First-principles data

## aqueous reaction in which ethaneperoxoic acid oxidizes Si(OH)3-H at its Si–H bond, microsolvated by 3 additional H2O, c(etchant) = 1 mol/L, oxidation in multiple steps
ωB97M-V/C-PCM//B3LYP-D4 results
remark: this method missed its lab check; probably too high, as this functional overestimates saddles with a long O-O bond
Gibbs energy of the third transition state relative to the separated reactants (H-O forms, Si-H breaks, O-O breaks and 2 H transfers, 25 °C): 111.2 kJ/mol

## lanthanum-substituted tetragonal ZrO2 (P42/nmc) with a cation doping level of 6.25%, a compensating vacancy concentration of 1.56% of O sites and sequential dopant filling of adjacent cation layers parallel to (010) of the ferroelectric phase, Zr30La2O63 supercell, zero stress
r2SCAN+rVV10 results
remark: this method missed its lab check
energy relative to the polar Pca21 phase: 8.2 meV per formula unit

## Zr3Pd4 (R-3), r2SCAN structure
r2SCAN + Boltzmann transport with a constant mean free path results
remark: this method missed its lab check; a component's sign depends on the scattering that is assumed
ordinary weak-field Hall coefficient at 295 K (negative if electron-like) (field along a): 4.72 ×10⁻¹⁰ m³/C
ordinary weak-field Hall coefficient at 295 K (negative if electron-like) (field along c): 3.10 ×10⁻¹⁰ m³/C
ordinary weak-field Hall coefficient at 295 K (negative if electron-like) (averaged over directions): 4.18 ×10⁻¹⁰ m³/C

## zinc-blende SiGe, interstitial H (H_i), an ordered alloy, charge -1, atom: Ge with 4 Si at 2.42 to 2.63 Å, 4.2 Å from the defect
r2SCAN results
Bader charge of Ge (ground state): -0.26 e
change in the Bader charge of Ge (from the perfect crystal): 0.09 e

## gas-phase reaction Zn(iPr)2 → ZnH(iPr) + propene
ωB97M-V//PBE0-D3(BJ) results
remark: not checked against measurements
reaction enthalpy at 298 K: 79.0 kJ/mol
Gibbs energy of reaction at 298 K and 1 bar: 31 kJ/mol
Gibbs energy of reaction at 500 K and 1 bar: -5 kJ/mol
Gibbs energy of reaction at 700 K and 1 bar: -40 kJ/mol

## HF2⁻-induced splitting of Si(OSiH3)2Cl-OSiH3 (SiO2 model cluster) at its Si–O bond under aqueous conditions, plus 3 explicit H2O, etchant conc. 1 M, proceeding associatively
PBE0-D3(BJ)/SMD//B3LYP-D4 results
remark: this method missed its lab check; in ωB97M-V/SMD it lies below a neighboring minimum, so is no barrier from that side
Gibbs energy of the second transition state relative to the separated reactants (H transfer, 25 °C): 36.2 kJ/mol

## T-phase (P42/nmc) HfO2 (110) film with 2 layers of metal ions and vacuum on both sides, indices based on a 3.6 × 3.6 × 5.2 Å unit cell, bare surfaces, symmetry preserved
r2SCAN+rVV10 results
remark: not checked against measurements; keeps its phase only while its symmetry is held
effective coordination number in cation layer 1 (counted from the surface, mean of both faces): 4.7

## ZrCd (P4/nmm, tetragonal), r²SCAN geometry
PBEsol + Boltzmann transport with a constant mean free path results
remark: the same calculation in r2SCAN missed its lab check
apparent carrier density from the size of the mean Hall coefficient at 295 K: 2.49 ×10²² cm⁻³
Hall mobility at 295 K per nm of mean free path: 1.90 cm²/(V s)

## (NH2 + H)/AlN(10-10) at full coverage (one NH2 atop each surface Al, one H atop each surface N), gain peak (mostly the antisymmetric N-H stretch of hydrogen-bonded NH2 bonded to Al) in the infrared difference spectrum (after less before, reacting groups only, field normal to the surface, 20 cm-1 line width) of the step N-H* + Hf(NMe2)4 → N-Hf(NMe2)3* + HNMe2, cell covering 0.9 square nanometres
r2SCAN+rVV10 results
remark: not checked against measurements; noisy force constants; the product may have lower forms
infrared intensity gained (per cell, as that of one line of the same height): 5.2 km/mol

## tantalum monoarsenide (TaAs) (I4_1md, tetragonal), isolated 0.52 nm thick (100) slab, thickness of 3 atomic planes
RPBE on rescaled r2SCAN geometries results
remark: this method missed its lab check on elements' work functions
work function: 4.51 eV

## reduced-density amorphous InGaZnO4 (ρ = 5.24 g cm⁻³), Ga atom (neighbours O at 1.84, 1.87, 1.92, 2.07 and 2.09 Å; nearest metal Ga at 3.08 Å; 2.52 Å from the defect) at interstitial H (charge +1; as a hydroxyl; nearest metals Ga at 2.4 Å, Ga at 2.5 Å, Ga at 2.5 Å, Ga at 2.6 Å and Zn at 2.8 Å)
r2SCAN results
remark: such values missed their lab check; a learned potential made the glass
quadrupole coupling C_Q of ⁷¹Ga: -19.1 MHz
field-gradient asymmetry η: 0.84

## (101) surface of anatase TiO2, initially clean, following adsorption of 3.4 HBr nm⁻², simulation cell with a 1.16 nm² cross-section parallel to the surface
rev-vdW-DF2//r2SCAN+rVV10 results
shift of the vacuum level from the unmodified surface (against the potential deep in the slab): 0.61 eV

## Cl-covered Si(100)-p(2×1) with all dimers doubly occupied (one Cl per dimer Si), C atom (in C3H6O2; bonded to 2 H and 2 C) of reacted EtCOOH (inserted into a surface Si-Si bond), areal coverage of 0.85 per square nanometer
r2SCAN on r2SCAN+rVV10 geometries results
remark: other products may be lower
Bader charge of C (ground state): 0.06 e
Bader charge of C (with the core hole, counting its charge): -1.11 e
adsorbate's gain of Bader electrons with the core hole (which overstates the charge transfer): 0.22

## V_O near the a-Al2O3/a-InGaZn4O7 interface, 5.2 Å into the amorphous Al2O3 from interface 1, total charge +2, reaction: H in the O vacancy + H on a nearby anion → the vacancy + H2
r2SCAN + harmonic transition-state theory results
remark: one path at one site in one model; an end point may not be fully relaxed; may include a change elsewhere in the stack; more than one step, with one saddle converged; the products have a lower arrangement; only H's modes are counted, with one too many at the saddle; no tunnelling; not checked against measurements
kinetic isotope effect on the reverse rate, hydrogen over deuterium (at 125 °C): 0.9
kinetic isotope effect on the reverse rate, hydrogen over deuterium (at 400 °C): 1.0

## oxygen-deficient ferroelectric o-phase HfO2 (Pca2_1), uncompensated, O-site vacancy fraction 3.12%, lattice-matched to the (001) plane of the polar phase at 0% biaxial strain, in its own lowest-energy orientation, Hf32O62 supercell
r2SCAN+rVV10 results
mean Bader charge of Hf: 2.65 e
mean Bader charge of O: -1.37 e

## GdScO3 perovskite, monodomain P21/m phase under -2% (001) epitaxial strain, pseudocubic axes chosen so that a ≤ b, 0 K, lattice vectors fixed
PBEsol results
remark: not checked against measurements
lowest principal static permittivity: 20.5
middle principal static permittivity: 28.3
highest principal static permittivity: 29.1

## NaPd3Si2 (Imm2, orthorhombic), r²SCAN geometry, c < a < b setting
r2SCAN + spin-orbit coupling + Boltzmann transport with a constant mean free path results
remark: the same calculation in r2SCAN missed its lab check
apparent carrier density from the size of the mean Hall coefficient at 295 K: 1.10 ×10²² cm⁻³
Hall mobility at 295 K per nm of mean free path: 1.97 cm²/(V s)

## hafnium zirconate (HfZrO4) (Pc, monoclinic), Ge atom occupying a Hf lattice site (Ge_Hf), polar orthorhombic phase, Hf and Zr in alternate (001) planes, charge +1, spin 1/2, about C1 symmetry, nucleus: Hf with 7 O at 2.09 to 2.25 Å, 3.7 Å from the atom with the most spin
DD-PBE0 on HSE06 geometries results
net spin on the atom (in its Voronoi cell): -0.002 electrons

## (0001) surface of cobalt with all fcc hollow sites occupied by hydrogen atoms, reaction SiMe3(NMe2) → SiMe3* + NMe2* (with further changes of bonds; SiMe3(NMe2) = (dimethylamino)trimethylsilane), 0.84 nm² supercell, gas pressure 10 Pa
transition-state theory on optB88-vdW//r2SCAN+rVV10 results
remark: r2SCAN+rVV10 missed its lab check on sticking probabilities; another reaction may be faster; with estimated vibrations
log10 of the rate constant of the reaction from the adsorbed state in s⁻¹ (250 °C): -11.9

## elemental iron (Fe) (Im-3m, cubic), 1/2⟨111⟩ screw dislocation with an C interstitial, slip vector 1/2⟨111⟩, line sense along ⟨111⟩, one defect per 7.4 Å of dislocation length
r2SCAN on RPBE geometries results
remark: this method missed its lab check; relaxed with another moment than this method's; functionals differ widely in iron
binding energy to the dislocation (positive if they attract): 0.30 eV

## α-cristobalite SiO2(101) with 4.9 single silanols per nm², N atom (in C6H15HfN2; bonded to 2 C and Hf) of the adsorbed product of the step O-Hf(NEtMe)3* → O-Hf(NEtMe)(NMeCHMe)* + HNEtMe (earlier: Hf(NEtMe)4 binds at O-H and loses NEtMe as HNEtMe), coverage 0.61 per nm²
r2SCAN ΔSCF on r2SCAN+rVV10 geometries results
remark: its lab check passed, but had no case like this; the product may have lower forms
core-level N 1s binding energy (from the vacuum level of the adsorbate-free surface, calibrated to one measured line): 402.51 eV

## Nd-doped monoclinic HfO2 (P21/c) with Nd on 18.8% of cation sites and charge-compensating vacancies on 4.69% of O sites, zero stress, one Hf26Nd6O61 special quasirandom structure (SQS)
r2SCAN results
remark: not checked against measurements
shortest edge of the pseudocubic cell: 5.209 Å
middle edge of the pseudocubic cell: 5.251 Å
longest edge of the pseudocubic cell: 5.348 Å

## reaction Mo(N(CH3)2)4* → Mo(CH3NCH2)(N(CH3)2)3* + H* on Mo(110) precovered with 4.6 H per nm², 1.75 nm² of surface per periodic cell
rev-vdW-DF2 results
C-H distance in the transition state (breaking bond): 1.48 Å
magnitude of the transition state's imaginary frequency (rigid slab): 1060 cm-1
net Bader charge on the adsorbate in the transition state: -0.75 e
zero-point correction to the forward barrier: -0.15 eV

## bare Rh(111), reaction InMe3 → InMe2* + Me* (dissociative adsorption), 0.99 nm² cell
r2SCAN+rVV10 results
remark: r2SCAN+rVV10's magnetism here may be an artefact
zero-point correction to the reaction energy (from the separated reactants to the product): -0.04 eV